Simulation summary

Q: What does HSE12 give for a (110) thin film of Ca₂PdAu (about 10 Å thick, with Mg for the outermost Ca)?
A: The calculated electronic band gap is 0.0 eV.

Task: estimate the N12 result for Mg₂C₃ (space group C2/m).
Answer: heat of formation 0.3 eV/atom
Experiment gives Mg2C3 (Pnnm) a formation enthalpy of 79.5 kJ/mol (298 K).

Q: What does r²SCAN+D3(BJ) give for Ge substituting for As (site 2 of 3) in In6PAs5 (space group R3) (1 in 20)?
A: The calculated largest spacing between adjacent energy levels near the Fermi level is 0.344 eV and the calculated electronic gap between occupied and empty levels is 0.000 eV.

Q: What does LDA give for a Sn atom occupying a Si lattice site in YAu₂Si₂ (space group I4/mmm) (1 in 10)?
A: The density of electronic states g(E) within roughly 0.4 eV on either side of the Fermi level is 0.252 states/eV per atom.

Task: estimate the HSE06 result for the Nb₅Ir₄Rh(101) surface (space group P4/mmm) (5.6 Å film) (remark: doubtful: it includes the strain energy of another functional's geometry).
Answer: γ_surf 2.9 J m⁻²

Task: estimate the MACE-MPA-0 (machine-learned potential) result for KNi₂Sb₂P₂ (space group Immm).
Answer: heat of formation -0.2 eV/atom

Q: What does optB88-vdW give for the BaCuMnSe₃(110) surface (space group Cmcm) (7.6 Å film)?
A: The vacuum work function is 4.3 eV.

Q: What does r2SCAN give for neutral antisite Ga on the B sublattice (site 1 of 3) in GaBP₂ (space group Pm) (24-atom cell, from the pure elements)?
A: The E_f is -0.6 eV.